Computed values

Compound & Space group & Case & Theory & Remark & Result & experiment \\
\hline
orthorhombic lead titanium sulfide PbTiS$_3$ & #62 & - & r2SCAN & - & magnetic moment per atom 0.00 Bohr magnetons per atom & - \\
tetragonal strontium praseodymium scandium oxide SrPr$_2$Sc$_2$O$_7$ & #139 & - & r2SCAN & without LO-TO splitting & ω$_{max}$(Γ) 697 cm^-1 & - \\
Ba(NO2)I & Pnma & - & r2SCAN+rVV10 & - & volume per atom 23.0 Å3/atom & - \\
monoclinic rubidium aluminum telluride RbAl$_3$Te$_5$ & #8 & - & r2SCAN+rVV10 & - & formation enthalpy -0.69 eV/atom & - \\
orthorhombic calcium magnesium germanide CaMgGe & #62 & - & r2SCAN & - & formation enthalpy -0.66 eV/atom & - \\
NaGaGeSe4 & I-4 & - & DD-r2SCANH with spin-orbit coupling & - & E$_g$^dir − E$_g$ (DD-r2SCANH) 0.00 eV & - \\
tetragonal barium cadmium antimonide Ba$_5$CdSb$_2$ & #140 & - & r2SCAN+rVV10 & - & maximum on-site magnetic moment 0.14 μ_B; magnetization 0.02 T; spin polarization ratio at the Fermi energy (absolute value) 33 %; energy gain of the FM state over the most stable alternative spin configuration 31 meV per magnetic atom & - \\
tetragonal molybdenum oxide MoO$_2$ & #87 & - & r2SCAN & - & formation enthalpy -1.90 eV/atom & MoO2 (P21/c): formation enthalpy = -588 kJ/mol (298 K) \\
cubic thallium indium chloride TlInCl$_2$ & #225 & temperature: 300 & self-consistent phonons (a learned potential corrected by r2SCAN+rVV10, on DFT's structure as the potential relaxed it when warm) & - & static ω$_{min}$ in the supercell (SCPH, r2SCAN-corrected ML potential, T = 300 K) 6 cm^-1; static-limit frequency of the lowest-lying mode that doubles the unit cell, from SCPH at 300 K with a machine-learned potential corrected to the r2SCAN level 6 cm^-1; static frequency of the lowest-lying zone-centre optic mode at 300 K by SCPH with an interatomic potential corrected to the r2SCAN level 41 cm^-1; static frequency of the softest zone-centre optic mode, when that mode is polar, from SCPH at 300 K using an r²SCAN-corrected interatomic potential 41 cm^-1; σ^A(300 K) from SCPH with the geometry optimized by an r²SCAN+rVV10-corrected ML potential 0.62; SCPH phonon free energy at 300 K using a machine-learned potential corrected to r2SCAN -95.2 meV per atom & - \\
tetragonal AsMg$_6$N$_2$Sb & #123 & - & a calculation of effective masses (r2SCAN on HSE06's structure, without spin-orbit coupling) & - & average hole effective mass 0.42 m₀; conduction-band density of states effective mass 0.42 m₀; minimum directional electron effective mass 0.27 m₀; heaviest principal electron mass 0.28 m₀; energy of the next band above the CBM at the same k-point, relative to the CBM 1.24 eV; hole DOS mass 1.13 m₀ & - \\
trigonal Bi$_2$PtSe$_4$Te & #156 & compare: mixture & PBEsol against the same mixture & - & E(compound) − E(competing-phase mixture) in PBEsol 35 meV per atom & - \\
rhombohedral radium barium sulfide RaBaS$_2$ & #166 & - & HSE06 & - & theoretical bandgap 3.22 eV & - \\
tetragonal potassium manganese arsenide KMnAs & #129 & - & r2SCAN+rVV10 & - & energy separation to the next band at the valence band maximum 0.00 eV; smallest vertical gap to the next band up among states near the conduction band edge 0.00 eV; minimum VB1–VB2 splitting over states near the VBM 0.00 eV & - \\
orthorhombic B$_2$CRe$_2$U & #71 & - & time-dependent LDA & - & energy loss at the strongest EEL peak by time-dependent density functional theory 30.6 eV & - \\
tetragonal rubidium palladium sulfide Rb$_4$PdS & #141 & - & r2SCAN+rVV10, averaged at 300 K & - & average hole effective mass 1.62 m₀ & - \\
rhombohedral Br$_8$GePb$_3$ & #166 & - & vdW-DF3-opt2 & - & magnetic moment per atom 0.00 Bohr magnetons per atom & - \\
antiperovskite AuCa$_3$N & - & at: M & PBEsol, harmonic & - & lowest non-acoustic phonon frequency at Γ using the PBEsol functional (negative values denote imaginary modes) 70 cm^-1; highest zone-centre vibrational frequency in PBEsol neglecting LO–TO splitting 325 cm^-1; PBEsol frequency of the softest cell-doubling mode (negative values denote imaginary modes) -38 cm^-1; largest imaginary phonon frequency from PBEsol (shown as negative, 0 if none) -38 cm^-1; maximum lattice vibrational frequency at the PBEsol level 411 cm^-1; PBEsol phonon frequency of the octahedral tilting mode (imaginary shown as negative) -38 cm^-1 & - \\
Ba2LaSbO6 & R-3 & - & r2SCAN, of the electrons alone, at long wavelengths & - & refraction index 2.003; birefringence Δn 0.022 & - \\
tetragonal Cu$_2$Be intermetallic & #139 & - & r2SCAN & - & formation enthalpy -0.07 eV/atom & - \\
trigonal palladium telluride PdTe$_5$ & #164 & - & PBEsol & - & volumetric mass density 7.56 g cm⁻³; D(E$_F$) 0.45 per eV per atom & - \\
AlNb2O2(PO4)3 & P1 & - & r2SCAN, of the electrons alone, at long wavelengths & - & refraction index 1.605; birefringence Δn 0.013 & - \\
hexagonal potassium strontium gold antimonide KSrAu$_2$Sb$_2$ & #187 & - & r2SCAN+rVV10 & - & volumetric mass density 7.14 g cm⁻³; decomposition energy (negative if stable) 10 meV per atom; crystal binding energy relative to isolated atoms 3.40 eV/atom; D(E$_F$) 0.36 per eV per atom & - \\
K2CuSb & Cmcm & - & r2SCAN, of the electrons alone, at long wavelengths & - & birefringence Δn 0.490; refraction index 2.501 & - \\
cubic Ti$_6$IrPb intermetallic & #200 & - & PBEsol with the coupling to phonons & - & Sommerfeld constant γ 28.50 mJ/(mol K²) & - \\
trigonal O$_6$TeThZn & #149 & - & HSE06 & - & theoretical smallest direct gap 4.96 eV; volumetric mass density 7.33 g cm⁻³; decomposition energy (negative if stable) -8 meV per atom & - \\
monoclinic I$_3$Sb & #9 & - & HSE06 & - & theoretical bandgap 2.07 eV & I3Sb (R-3): band gap = 2.3 eV \\
Ba5Zr5Ge2S19 & C2/m & - & r2SCAN & - & high-frequency dielectric constant ε$_∞$ 7.85 & - \\
Li2GaAlO4 & P2/m & - & a calculation of effective masses (r2SCAN on HSE06's structure, without spin-orbit coupling) & - & smallest principal effective mass of holes 1.42 m₀; largest principal effective mass of holes 4.52 m₀; energy separation to the next band at the valence band maximum 0.12 eV; smallest vertical gap to the next band up among states near the conduction band edge 2.56 eV; minimum VB1–VB2 splitting over states near the VBM 0.02 eV & - \\
hexagonal BeC$_3$MgSi$_2$ & #194 & gap: HSE06, wavelength: 589, thickness: 500 & r2SCAN with independent particles and HSE06's gap, at 589 nm & - & refractive index n at 589 nm (below the direct band gap) 2.73; optical birefringence at λ = 589 nm (provided ħω is below the direct bandgap) 0.416 & - \\
trigonal lithium magnesium selenide Li$_2$MgSe$_2$ & #164 & - & r2SCAN+rVV10 & - & lowest optic-mode frequency ω$_{opt}$,min 104 cm^-1; frequency of the highest optical mode at the Γ point (LO–TO splitting included) 400 cm^-1; total hyperbolic bandwidth 158 cm^-1 & - \\
tetragonal tin tungsten oxide SnWO$_4$ & #88 & - & r2SCAN with independent particles and HSE06's gap & - & ε$_∞$ (IPA) 5.45; Abbe number 11.9; difference in optical absorption threshold between polarizations 0.42 eV; optical absorption coefficient α at 589 nm 0.00 per μm & - \\
trigonal Br$_2$ClLi$_3$ & #164 & - & r2SCAN & - & volumetric mass density 3.10 g cm⁻³; decomposition energy (negative if stable) 14 meV per atom; crystal binding energy relative to isolated atoms 3.29 eV/atom & - \\